Relaxed structures from a DFT study of Al(N(CH3)2)3 adsorbed on Al/Ni-terminated NiAl(110) precovered with 3.7 PF3 per nm²

They can include metastable forms and reference structures, such as a clean host or a free molecule. Learned potentials proposed many of the starting structures, and made any amorphous part.

A slab (Al56F18Ni56P6), relaxed in rev-vdW-DF2 with the first 56 atoms held:
136
Lattice="14.112 0 0 -4.704 11.6418 0 0 0 22.5" pbc="T T F"
Ni 0 0 6
Ni 7.056 0 6
Al 4.704 0.832 6
Al 11.76 0.832 6
Ni 2.352 1.663 6
Ni 9.408 1.663 6
Al 0 2.495 6
Al 7.056 2.495 6
Ni 4.704 3.326 6
Ni 11.76 3.326 6
Al 2.352 4.158 6
Al 9.408 4.158 6
Ni 0 4.989 6
Ni 7.056 4.989 6
Al -2.352 5.821 6
Al 4.704 5.821 6
Ni 2.352 6.652 6
Ni 9.408 6.652 6
Al 0 7.484 6
Al 7.056 7.484 6
Ni -2.352 8.316 6
Ni 4.704 8.316 6
Al 2.352 9.147 6
Al 9.408 9.147 6
Ni 0 9.979 6
Ni 7.056 9.979 6
Al -2.352 10.81 6
Al 4.704 10.81 6
Ni 3.528 0 8.037
Ni 10.584 0 8.037
Al 1.176 0.832 8.037
Al 8.232 0.832 8.037
Ni 5.88 1.663 8.037
Ni 12.936 1.663 8.037
Al 3.528 2.495 8.037
Al 10.584 2.495 8.037
Ni 1.176 3.326 8.037
Ni 8.232 3.326 8.037
Al -1.176 4.158 8.037
Al 5.88 4.158 8.037
Ni 3.528 4.989 8.037
Ni 10.584 4.989 8.037
Al 1.176 5.821 8.037
Al 8.232 5.821 8.037
Ni -1.176 6.652 8.037
Ni 5.88 6.652 8.037
Al 3.528 7.484 8.037
Al 10.584 7.484 8.037
Ni 1.176 8.316 8.037
Ni 8.232 8.316 8.037
Al -1.176 9.147 8.037
Al 5.88 9.147 8.037
Ni -3.528 9.979 8.037
Ni 3.528 9.979 8.037
Al 1.176 10.81 8.037
Al 8.232 10.81 8.037
Ni 2.353 1.667 10.005
Ni 9.407 1.671 10.017
Ni -0.002 4.986 10.005
Ni 7.057 4.981 10.017
Al 7.053 7.484 10.04
Ni 4.707 8.319 10.034
Ni 7.053 9.975 10.034
Al 4.707 10.81 10.039
Ni 7.058 0.019 10.059
Al 11.776 0.84 10.089
Al 4.724 0.851 10.078
Al -0.02 2.478 10.077
Al 7.037 2.485 10.09
Ni 4.703 3.33 10.126
Ni 11.761 3.322 10.126
Al 2.372 4.175 10.077
Al 9.427 4.167 10.089
Al 4.688 5.813 10.089
Al 11.74 5.802 10.078
Ni 9.406 6.634 10.059
Ni 2.351 6.655 10.124
Al 0.018 7.497 10.077
Ni -2.361 8.315 10.053
Al 2.341 9.137 10.088
Al 9.419 9.158 10.088
Ni 0.009 9.979 10.053
Al -2.371 10.797 10.077
Ni -4.703 11.64 10.124
Ni 1.176 3.326 11.958
Ni 8.232 3.326 11.974
Ni -1.199 6.673 11.956
Ni 5.902 6.69 11.979
Ni 8.201 8.287 11.973
Ni 3.559 10.007 11.973
Ni -1.153 11.622 11.956
Ni 5.858 11.604 11.979
Al 1.238 0.85 12.115
Al 8.281 0.826 12.146
Al 3.493 2.449 12.12
Al 10.548 2.442 12.13
Al -1.142 4.204 12.12
Al 5.915 4.21 12.13
Al 1.114 5.803 12.115
Al 8.182 5.826 12.146
Al 3.579 7.518 12.127
Al 10.563 7.472 12.088
Al -1.176 9.147 12.091
Al 1.196 10.822 12.088
Al 8.181 10.776 12.127
Al 5.88 9.147 12.237
Ni 5.894 1.682 12.276
Ni 12.946 1.661 12.253
Ni 3.518 4.991 12.253
Ni 10.569 4.97 12.276
Ni 1.192 8.312 12.273
Ni -3.544 9.982 12.273
P 13.114 1.776 14.325
P 3.352 4.878 14.325
P 6.051 1.652 14.355
P 10.412 4.999 14.355
P 1.158 8.459 14.35
P -3.513 9.836 14.35
F 7.241 0.859 15.046
F 0.331 1.283 15.044
F 2.024 5.373 15.045
F 9.221 5.791 15.046
F -3.148 8.448 15.034
F 0.789 9.846 15.033
F -1.054 3.187 15.053
F 3.409 3.468 15.054
F 10.207 3.641 15.149
F 4.886 1.065 15.238
F 6.258 3.01 15.15
F 11.576 5.588 15.239
F 0.173 7.567 15.201
F 2.476 8.193 15.19
F 9.282 10.106 15.188
F -2.526 10.725 15.202
F 12.088 1.027 15.261
F 4.379 5.628 15.26

A slab (Al56F18Ni56P6), relaxed in rev-vdW-DF2 with the first 56 atoms held:
136
Lattice="14.112 0 0 -4.704 11.6418 0 0 0 22.5" pbc="T T F"
Ni 0 0 6
Ni 7.056 0 6
Al 4.704 0.832 6
Al 11.76 0.832 6
Ni 2.352 1.663 6
Ni 9.408 1.663 6
Al 0 2.495 6
Al 7.056 2.495 6
Ni 4.704 3.326 6
Ni 11.76 3.326 6
Al 2.352 4.158 6
Al 9.408 4.158 6
Ni 0 4.989 6
Ni 7.056 4.989 6
Al -2.352 5.821 6
Al 4.704 5.821 6
Ni 2.352 6.652 6
Ni 9.408 6.652 6
Al 0 7.484 6
Al 7.056 7.484 6
Ni -2.352 8.316 6
Ni 4.704 8.316 6
Al 2.352 9.147 6
Al 9.408 9.147 6
Ni 0 9.979 6
Ni 7.056 9.979 6
Al -2.352 10.81 6
Al 4.704 10.81 6
Ni 3.528 0 8.037
Ni 10.584 0 8.037
Al 1.176 0.832 8.037
Al 8.232 0.832 8.037
Ni 5.88 1.663 8.037
Ni 12.936 1.663 8.037
Al 3.528 2.495 8.037
Al 10.584 2.495 8.037
Ni 1.176 3.326 8.037
Ni 8.232 3.326 8.037
Al -1.176 4.158 8.037
Al 5.88 4.158 8.037
Ni 3.528 4.989 8.037
Ni 10.584 4.989 8.037
Al 1.176 5.821 8.037
Al 8.232 5.821 8.037
Ni -1.176 6.652 8.037
Ni 5.88 6.652 8.037
Al 3.528 7.484 8.037
Al 10.584 7.484 8.037
Ni 1.176 8.316 8.037
Ni 8.232 8.316 8.037
Al -1.176 9.147 8.037
Al 5.88 9.147 8.037
Ni -3.528 9.979 8.037
Ni 3.528 9.979 8.037
Al 1.176 10.81 8.037
Al 8.232 10.81 8.037
Ni 14.108 0.004 10.048
Ni 9.403 1.664 10.045
Ni 4.71 3.314 10.029
Ni 11.759 3.319 10.047
Al 2.354 4.159 10.044
Al 4.7 5.819 10.046
Ni 2.343 6.662 10.03
Ni 9.405 6.657 10.048
Ni -2.349 8.312 10.045
Ni 7.058 9.972 10.046
Al 4.687 0.82 10.094
Al 11.779 0.844 10.083
Ni 2.361 1.652 10.064
Al -0.012 2.487 10.088
Al 7.075 2.508 10.091
Al 9.392 4.146 10.085
Ni -0.008 5.003 10.065
Ni 7.06 4.974 10.061
Al -2.334 5.832 10.083
Al -0.017 7.47 10.093
Al 7.069 7.492 10.09
Ni 4.694 8.324 10.062
Al 9.391 9.135 10.084
Al 2.371 9.16 10.091
Ni -0.002 9.979 10.054
Al -2.334 10.821 10.083
Al 4.688 10.8 10.085
Ni 2.352 11.639 10.052
Ni 10.591 0.004 11.964
Ni 5.888 1.667 11.973
Ni 1.207 3.345 11.971
Ni 3.524 4.985 11.986
Ni 10.59 4.993 11.964
Ni 5.856 6.636 11.974
Ni 1.182 8.319 11.972
Ni -3.519 9.981 11.963
Al 1.17 0.839 12.105
Al 8.234 0.824 12.11
Al 10.573 2.497 12.107
Al -1.17 4.145 12.105
Al 8.226 5.817 12.106
Al 10.585 7.482 12.107
Al -1.176 9.138 12.11
Al 5.877 9.141 12.107
Al 1.172 10.812 12.113
Al 8.233 10.802 12.106
Al 3.532 2.535 12.167
Al 5.83 4.171 12.159
Al 1.218 5.807 12.165
Al 3.524 7.433 12.16
Ni 3.527 0.011 12.293
Ni 12.935 1.66 12.298
Ni 8.214 3.334 12.296
Ni -1.158 6.638 12.293
Ni 8.233 8.312 12.299
Ni 3.53 9.961 12.295
P 12.892 1.625 14.377
P 8.187 3.323 14.378
P -1.198 6.603 14.373
P 8.209 8.289 14.378
P 3.506 9.959 14.377
P -1.219 11.609 14.373
F 12.983 0.241 15.144
F 2.153 0.348 15.144
F 11.623 2.182 15.144
F -1.281 5.218 15.143
F -0.938 10.251 15.142
F 2.245 10.537 15.146
F 4.467 0.879 15.212
F 8.263 1.943 15.153
F -0.124 2.392 15.213
F 6.942 3.913 15.159
F 9.312 4.073 15.192
F 8.338 6.912 15.154
F -0.005 7.22 15.205
F -2.379 7.32 15.151
F 3.607 8.593 15.173
F 6.939 8.828 15.16
F 9.301 9.082 15.195
F 4.611 10.745 15.186

A slab (Al56F18Ni56P6), relaxed in rev-vdW-DF2 with the first 56 atoms held:
136
Lattice="14.112 0 0 -4.704 11.6418 0 0 0 22.5" pbc="T T F"
Ni 0 0 6
Ni 7.056 0 6
Al 4.704 0.832 6
Al 11.76 0.832 6
Ni 2.352 1.663 6
Ni 9.408 1.663 6
Al 0 2.495 6
Al 7.056 2.495 6
Ni 4.704 3.326 6
Ni 11.76 3.326 6
Al 2.352 4.158 6
Al 9.408 4.158 6
Ni 0 4.989 6
Ni 7.056 4.989 6
Al -2.352 5.821 6
Al 4.704 5.821 6
Ni 2.352 6.652 6
Ni 9.408 6.652 6
Al 0 7.484 6
Al 7.056 7.484 6
Ni -2.352 8.316 6
Ni 4.704 8.316 6
Al 2.352 9.147 6
Al 9.408 9.147 6
Ni 0 9.979 6
Ni 7.056 9.979 6
Al -2.352 10.81 6
Al 4.704 10.81 6
Ni 3.528 0 8.037
Ni 10.584 0 8.037
Al 1.176 0.832 8.037
Al 8.232 0.832 8.037
Ni 5.88 1.663 8.037
Ni 12.936 1.663 8.037
Al 3.528 2.495 8.037
Al 10.584 2.495 8.037
Ni 1.176 3.326 8.037
Ni 8.232 3.326 8.037
Al -1.176 4.158 8.037
Al 5.88 4.158 8.037
Ni 3.528 4.989 8.037
Ni 10.584 4.989 8.037
Al 1.176 5.821 8.037
Al 8.232 5.821 8.037
Ni -1.176 6.652 8.037
Ni 5.88 6.652 8.037
Al 3.528 7.484 8.037
Al 10.584 7.484 8.037
Ni 1.176 8.316 8.037
Ni 8.232 8.316 8.037
Al -1.176 9.147 8.037
Al 5.88 9.147 8.037
Ni -3.528 9.979 8.037
Ni 3.528 9.979 8.037
Al 1.176 10.81 8.037
Al 8.232 10.81 8.037
Ni 2.348 1.667 10.047
Ni 11.755 3.328 10.044
Ni -0.001 4.983 10.049
Ni 7.062 4.978 10.029
Al 4.706 5.822 10.044
Al 7.052 7.482 10.045
Ni -2.354 8.321 10.048
Ni 4.695 8.326 10.029
Ni 0.003 9.976 10.046
Ni -4.702 11.636 10.047
Ni 7.055 0.001 10.053
Al 4.723 0.843 10.082
Al 11.744 0.821 10.085
Ni 9.409 1.661 10.052
Al 0.019 2.507 10.082
Al 7.039 2.484 10.093
Ni 4.714 3.315 10.064
Al 2.34 4.151 10.088
Al 9.427 4.172 10.09
Al 11.744 5.81 10.085
Ni 9.413 6.638 10.062
Ni 2.345 6.668 10.064
Al 0.017 7.496 10.083
Al 2.335 9.134 10.093
Al 9.421 9.155 10.088
Ni 7.046 9.988 10.061
Al -2.369 10.798 10.084
Al 4.723 10.824 10.09
Ni 3.536 0.004 11.962
Ni 12.943 1.668 11.964
Ni 8.24 3.332 11.971
Ni 3.559 5.009 11.971
Ni -1.17 6.657 11.964
Ni 5.877 6.651 11.986
Ni 8.208 8.3 11.972
Ni 3.534 9.984 11.97
Al 1.177 0.825 12.105
Al 8.229 0.836 12.112
Al 3.522 2.503 12.105
Al 10.587 2.489 12.11
Al -1.189 4.162 12.107
Al 1.182 5.812 12.105
Al 10.578 7.482 12.105
Al -1.176 9.147 12.107
Al 1.176 10.805 12.11
Al 8.228 10.806 12.106
Al 5.885 4.201 12.166
Al 8.182 5.836 12.157
Al 3.571 7.472 12.164
Al 5.876 9.098 12.159
Ni 5.879 1.678 12.291
Ni 1.174 3.326 12.296
Ni 10.563 4.998 12.295
Ni 1.194 8.305 12.292
Ni -3.529 9.977 12.297
Ni 5.881 11.626 12.294
P 5.842 1.64 14.372
P 1.132 3.292 14.375
P 10.525 4.988 14.376
P 1.162 8.276 14.372
P -3.555 9.954 14.376
P 5.853 11.618 14.376
F 6.142 0.287 15.143
F 9.292 0.544 15.146
F 1.229 1.909 15.142
F 4.508 2.007 15.145
F -0.139 3.846 15.143
F 1.053 6.894 15.143
F 11.656 0.766 15.189
F 6.815 2.565 15.205
F 10.586 3.606 15.152
F 2.226 4.064 15.21
F 9.28 5.588 15.151
F 11.651 5.729 15.198
F -3.429 8.577 15.152
F 2.374 8.868 15.197
F 0.002 9.021 15.154
F 5.961 10.249 15.167
F 9.288 10.495 15.157
F -2.462 10.745 15.194

A slab (Al56F18Ni56P6), relaxed in rev-vdW-DF2 with the first 56 atoms held:
136
Lattice="14.112 0 0 -4.704 11.6418 0 0 0 22.5" pbc="T T F"
Ni 0 0 6
Ni 7.056 0 6
Al 4.704 0.832 6
Al 11.76 0.832 6
Ni 2.352 1.663 6
Ni 9.408 1.663 6
Al 0 2.495 6
Al 7.056 2.495 6
Ni 4.704 3.326 6
Ni 11.76 3.326 6
Al 2.352 4.158 6
Al 9.408 4.158 6
Ni 0 4.989 6
Ni 7.056 4.989 6
Al -2.352 5.821 6
Al 4.704 5.821 6
Ni 2.352 6.652 6
Ni 9.408 6.652 6
Al 0 7.484 6
Al 7.056 7.484 6
Ni -2.352 8.316 6
Ni 4.704 8.316 6
Al 2.352 9.147 6
Al 9.408 9.147 6
Ni 0 9.979 6
Ni 7.056 9.979 6
Al -2.352 10.81 6
Al 4.704 10.81 6
Ni 3.528 0 8.037
Ni 10.584 0 8.037
Al 1.176 0.832 8.037
Al 8.232 0.832 8.037
Ni 5.88 1.663 8.037
Ni 12.936 1.663 8.037
Al 3.528 2.495 8.037
Al 10.584 2.495 8.037
Ni 1.176 3.326 8.037
Ni 8.232 3.326 8.037
Al -1.176 4.158 8.037
Al 5.88 4.158 8.037
Ni 3.528 4.989 8.037
Ni 10.584 4.989 8.037
Al 1.176 5.821 8.037
Al 8.232 5.821 8.037
Ni -1.176 6.652 8.037
Ni 5.88 6.652 8.037
Al 3.528 7.484 8.037
Al 10.584 7.484 8.037
Ni 1.176 8.316 8.037
Ni 8.232 8.316 8.037
Al -1.176 9.147 8.037
Al 5.88 9.147 8.037
Ni -3.528 9.979 8.037
Ni 3.528 9.979 8.037
Al 1.176 10.81 8.037
Al 8.232 10.81 8.037
Ni 14.108 0.004 10.047
Ni 9.403 1.665 10.045
Ni 4.71 3.315 10.029
Ni 11.759 3.32 10.049
Al 2.354 4.159 10.044
Al 4.7 5.819 10.045
Ni 2.343 6.663 10.029
Ni 9.406 6.657 10.048
Ni -2.349 8.312 10.046
Ni 7.058 9.973 10.047
Al 4.687 0.821 10.093
Al 11.779 0.844 10.082
Ni 2.362 1.652 10.064
Al -0.012 2.488 10.088
Al 7.075 2.509 10.09
Al 9.392 4.147 10.085
Ni -0.007 5.004 10.064
Ni 7.061 4.975 10.061
Al -2.335 5.833 10.083
Al -0.017 7.471 10.093
Al 7.069 7.492 10.089
Ni 4.694 8.325 10.061
Al 9.391 9.135 10.084
Al 2.371 9.161 10.09
Ni -0.001 9.98 10.053
Al -2.334 10.822 10.082
Al 4.688 10.8 10.085
Ni 2.353 11.64 10.052
Ni 10.591 0.005 11.964
Ni 5.888 1.669 11.971
Ni 1.206 3.346 11.971
Ni 3.525 4.988 11.985
Ni 10.589 4.994 11.964
Ni 5.856 6.637 11.972
Ni 1.182 8.321 11.97
Ni -3.52 9.982 11.962
Al 1.17 0.839 12.105
Al 8.235 0.825 12.11
Al 10.571 2.499 12.108
Al -1.17 4.149 12.106
Al 8.226 5.819 12.105
Al 10.585 7.483 12.107
Al -1.176 9.143 12.11
Al 5.876 9.143 12.106
Al 1.173 10.814 12.112
Al 8.233 10.804 12.106
Al 3.533 2.538 12.166
Al 5.83 4.173 12.157
Al 1.219 5.809 12.164
Al 3.524 7.435 12.159
Ni 3.527 0.016 12.292
Ni 12.934 1.663 12.296
Ni 8.211 3.335 12.295
Ni -1.158 6.643 12.292
Ni 8.231 8.313 12.297
Ni 3.528 9.962 12.294
P 12.893 1.631 14.375
P 8.171 3.322 14.376
P -1.185 6.615 14.372
P 8.204 8.29 14.376
P 3.498 9.953 14.376
P -1.212 11.621 14.372
F 12.989 0.248 15.143
F 2.157 0.344 15.146
F 11.623 2.186 15.144
F -1.292 5.235 15.146
F -0.909 10.269 15.145
F 2.233 10.522 15.145
F 4.464 0.907 15.204
F 8.233 1.94 15.151
F -0.123 2.401 15.209
F 6.924 3.919 15.151
F 9.295 4.064 15.2
F 8.33 6.913 15.152
F 0.028 7.208 15.194
F -2.343 7.362 15.156
F 3.602 8.583 15.166
F 6.935 8.831 15.157
F 9.298 9.08 15.194
F 4.597 10.741 15.191

A slab (Al57C6F18H18N3Ni56P6), relaxed in rev-vdW-DF2 with the first 56 atoms held:
164
Lattice="14.112 0 0 -4.704 11.6418 0 0 0 27.5" pbc="T T F"
Ni 0 0 6
Ni 7.056 0 6
Al 4.704 0.832 6
Al 11.76 0.832 6
Ni 2.352 1.663 6
Ni 9.408 1.663 6
Al 0 2.495 6
Al 7.056 2.495 6
Ni 4.704 3.326 6
Ni 11.76 3.326 6
Al 2.352 4.158 6
Al 9.408 4.158 6
Ni 0 4.989 6
Ni 7.056 4.989 6
Al -2.352 5.821 6
Al 4.704 5.821 6
Ni 2.352 6.652 6
Ni 9.408 6.652 6
Al 0 7.484 6
Al 7.056 7.484 6
Ni -2.352 8.316 6
Ni 4.704 8.316 6
Al 2.352 9.147 6
Al 9.408 9.147 6
Ni 0 9.979 6
Ni 7.056 9.979 6
Al -2.352 10.81 6
Al 4.704 10.81 6
Ni 3.528 0 8.037
Ni 10.584 0 8.037
Al 1.176 0.832 8.037
Al 8.232 0.832 8.037
Ni 5.88 1.663 8.037
Ni 12.936 1.663 8.037
Al 3.528 2.495 8.037
Al 10.584 2.495 8.037
Ni 1.176 3.326 8.037
Ni 8.232 3.326 8.037
Al -1.176 4.158 8.037
Al 5.88 4.158 8.037
Ni 3.528 4.989 8.037
Ni 10.584 4.989 8.037
Al 1.176 5.821 8.037
Al 8.232 5.821 8.037
Ni -1.176 6.652 8.037
Ni 5.88 6.652 8.037
Al 3.528 7.484 8.037
Al 10.584 7.484 8.037
Ni 1.176 8.316 8.037
Ni 8.232 8.316 8.037
Al -1.176 9.147 8.037
Al 5.88 9.147 8.037
Ni -3.528 9.979 8.037
Ni 3.528 9.979 8.037
Al 1.176 10.81 8.037
Al 8.232 10.81 8.037
Ni 2.355 1.646 10.044
Ni 4.723 3.318 10.034
Ni 0 5.006 10.035
Ni 9.409 6.656 9.988
Al 7.042 7.493 10.02
Al 2.341 9.146 10.03
Ni -0.007 9.986 10.043
Ni 7.042 9.983 10.039
Ni 0.014 0.002 10.079
Ni 7.075 0.008 10.057
Al 4.702 0.816 10.109
Al 11.78 0.849 10.087
Ni 9.397 1.647 10.053
Al -0.022 2.483 10.076
Al 7.1 2.5 10.108
Ni 11.741 3.314 10.064
Al 9.378 4.133 10.083
Al 2.371 4.171 10.064
Ni 7.054 4.974 10.054
Al -2.338 5.839 10.073
Al 4.675 5.806 10.076
Ni 2.35 6.651 10.063
Al -0.023 7.484 10.093
Ni -2.345 8.338 10.115
Ni 4.711 8.332 10.062
Al 9.431 9.175 10.067
Al -2.343 10.815 10.145
Al 4.692 10.807 10.057
Ni 1.177 3.354 11.939
Ni 10.554 4.966 11.946
Ni 5.879 6.678 11.921
Ni 8.17 8.337 11.916
Ni 5.822 11.619 11.941
Ni 5.972 1.678 11.986
Al 3.543 2.522 12.042
Al -1.187 4.176 12.044
Ni 1.194 8.34 11.981
Ni 3.522 9.968 11.995
Al 1.17 0.854 12.106
Al 10.54 2.448 12.11
Al 5.87 4.173 12.109
Al 1.163 5.846 12.096
Al 8.216 5.916 12.069
Al 10.525 7.44 12.065
Al 3.53 7.525 12.122
Al -1.132 9.18 12.142
Al 1.217 10.82 12.126
Al 8.168 10.824 12.095
Ni 12.94 1.701 12.328
Ni 3.507 5.001 12.284
Ni -1.208 6.662 12.297
Ni -3.553 9.935 12.261
Ni 3.541 0.07 12.351
Ni 8.218 3.388 12.354
Al 5.884 9.143 12.514
Al 8.264 0.772 12.75
P 8.313 4.028 14.328
P -3.788 9.655 14.304
P 3.613 0.482 14.387
P 13.028 2.092 14.371
P 3.414 4.873 14.352
P -1.257 6.426 14.361
Al 3.834 9.897 14.384
N 5.641 9.155 14.523
H 4.875 7.18 14.627
N 8.354 0.213 14.695
F 8.135 5.574 14.737
H 1.161 8.634 14.675
H 6.864 10.874 14.714
F 4.423 1.744 14.92
H 6.634 7.312 14.868
F 9.629 8.338 14.882
H 1.595 11.406 14.861
H 10.323 0.949 14.988
F 12.153 3.274 14.972
F 0.274 2.509 15.05
F 2.586 3.737 15.068
F -0.236 5.429 15.064
F 11.536 5.927 15.076
C 5.664 7.784 15.081
F 2.285 0.777 15.2
F 9.622 3.823 15.19
F 4.75 4.697 15.196
F 2.82 6.067 15.208
H 7.614 9.339 15.222
C 6.687 9.92 15.218
F 9.501 10.695 15.173
F -0.99 7.634 15.338
F -2.553 9.602 15.286
C 7.057 0.344 15.396
H 6.737 1.389 15.444
F 7.289 3.494 15.422
F -0.483 11.099 15.432
F 12.599 1.043 15.484
C 9.4 0.801 15.557
C 1.54 8.671 15.711
N 2.92 9.079 15.727
H 9.077 1.766 15.964
H 1.412 7.667 16.155
H 5.505 7.792 16.17
H 0.888 9.359 16.286
H 6.42 10.12 16.27
H 9.615 0.147 16.42
H 2.413 11.577 16.418
C 3.436 9.062 17.082
H 4.467 9.443 17.137
H 3.433 8.037 17.509
H 2.82 9.689 17.762

A slab (Al57C6F18H18N3Ni56P6), relaxed in rev-vdW-DF2 with the first 56 atoms held:
164
Lattice="14.112 0 0 -4.704 11.6418 0 0 0 27.5" pbc="T T F"
Ni 0 0 6
Ni 7.056 0 6
Al 4.704 0.832 6
Al 11.76 0.832 6
Ni 2.352 1.663 6
Ni 9.408 1.663 6
Al 0 2.495 6
Al 7.056 2.495 6
Ni 4.704 3.326 6
Ni 11.76 3.326 6
Al 2.352 4.158 6
Al 9.408 4.158 6
Ni 0 4.989 6
Ni 7.056 4.989 6
Al -2.352 5.821 6
Al 4.704 5.821 6
Ni 2.352 6.652 6
Ni 9.408 6.652 6
Al 0 7.484 6
Al 7.056 7.484 6
Ni -2.352 8.316 6
Ni 4.704 8.316 6
Al 2.352 9.147 6
Al 9.408 9.147 6
Ni 0 9.979 6
Ni 7.056 9.979 6
Al -2.352 10.81 6
Al 4.704 10.81 6
Ni 3.528 0 8.037
Ni 10.584 0 8.037
Al 1.176 0.832 8.037
Al 8.232 0.832 8.037
Ni 5.88 1.663 8.037
Ni 12.936 1.663 8.037
Al 3.528 2.495 8.037
Al 10.584 2.495 8.037
Ni 1.176 3.326 8.037
Ni 8.232 3.326 8.037
Al -1.176 4.158 8.037
Al 5.88 4.158 8.037
Ni 3.528 4.989 8.037
Ni 10.584 4.989 8.037
Al 1.176 5.821 8.037
Al 8.232 5.821 8.037
Ni -1.176 6.652 8.037
Ni 5.88 6.652 8.037
Al 3.528 7.484 8.037
Al 10.584 7.484 8.037
Ni 1.176 8.316 8.037
Ni 8.232 8.316 8.037
Al -1.176 9.147 8.037
Al 5.88 9.147 8.037
Ni -3.528 9.979 8.037
Ni 3.528 9.979 8.037
Al 1.176 10.81 8.037
Al 8.232 10.81 8.037
Ni 9.405 1.641 10.023
Ni 2.365 1.663 9.999
Ni -0.011 4.995 10.035
Ni 7.041 4.953 10.042
Ni 9.406 6.639 9.997
Al 7.05 7.481 10.024
Al 2.367 9.16 10.049
Ni 0.012 9.994 10.02
Ni 7.04 9.971 10.045
Ni 7.088 0.022 10.076
Ni 14.105 0 10.1
Al 11.772 0.841 10.096
Al 4.763 0.858 10.076
Al -0.032 2.478 10.066
Ni 4.748 3.331 10.086
Ni 11.729 3.314 10.055
Al 9.359 4.118 10.105
Al 2.373 4.182 10.053
Al -2.343 5.835 10.073
Al 4.68 5.808 10.076
Ni 2.361 6.662 10.074
Al -0.019 7.48 10.078
Ni -2.354 8.312 10.128
Ni 4.725 8.337 10.065
Al 9.428 9.166 10.067
Al -2.37 10.79 10.058
Al 4.691 10.81 10.058
Al 7.091 2.469 10.258
Ni 1.153 3.357 11.923
Ni 10.565 4.973 11.948
Ni 5.882 6.677 11.924
Ni 8.195 8.33 11.924
Ni -1.151 11.641 11.913
Al 3.47 2.519 12.025
Ni 1.197 8.318 11.97
Ni 5.807 11.608 11.957
Al 1.227 0.849 12.067
Al 10.533 2.451 12.103
Al -1.206 4.17 12.057
Al 1.15 5.838 12.081
Al 8.207 5.898 12.074
Al 10.508 7.453 12.101
Al 3.541 7.553 12.125
Al -1.111 9.181 12.102
Ni 3.568 10.017 12.055
Al 1.24 10.778 12.106
Al 8.176 10.802 12.102
Al 5.887 4.196 12.155
Ni -3.509 9.975 12.237
Ni 12.977 1.669 12.297
Ni 3.498 5.01 12.262
Ni -1.218 6.673 12.272
Ni 5.823 1.642 12.383
Ni 8.229 3.391 12.491
Al 5.905 9.121 12.523
Al 8.244 0.786 12.92
H 10.745 0.406 14.278
P 5.008 1.279 14.266
P 13.293 2.006 14.329
P 3.378 4.954 14.333
P -1.204 6.554 14.346
P -3.43 9.939 14.31
P 8.485 4.136 14.422
Al 3.986 9.948 14.457
F 3.454 1.418 14.628
N 5.775 9.083 14.553
F 8.494 5.719 14.732
H 6.414 7.048 14.65
H 1.206 8.786 14.661
H 7.311 10.558 14.741
H 4.646 7.307 14.788
N 8.72 0.236 14.853
F 0.652 2.039 14.911
F 0.453 11.467 14.909
F -1.318 3.373 14.973
H 7.822 8.879 15.034
C 10.098 0.664 15.132
F 2.527 3.868 15.094
F -0.042 5.758 15.079
F 11.695 5.915 15.129
F 2.788 6.191 15.132
C 5.626 7.699 15.063
F 10.355 8.589 15.092
F -2.102 10.308 15.083
F 9.815 3.844 15.242
F 4.703 4.793 15.199
F -1.092 7.86 15.233
C 7.005 9.605 15.18
F -4.376 10.857 15.194
H 10.166 1.748 15.292
F 12.701 1.1 15.493
F 5.482 2.095 15.538
F 7.473 3.799 15.595
C 1.573 8.8 15.702
N 2.966 9.164 15.741
H 10.483 0.17 16.038
H 6.959 0.077 16.057
C 7.938 0.554 16.075
H 1.407 7.797 16.135
H 7.825 1.638 16.2
H 5.695 7.68 16.163
H 0.932 9.504 16.273
H 6.872 9.751 16.267
H 8.474 0.169 16.958
C 3.501 9.025 17.082
H 4.547 9.368 17.142
H 3.473 7.971 17.429
H 2.92 9.621 17.817
